crystal, symmetry, method, mean separation ⟨d⟩ between indium and its 2 closest neighbors [Å], mean separation ⟨d⟩ between gallium and its 2 closest neighbors [Å]
Y4Fe4InGa, C2/m, r2SCAN, 2.807, 2.741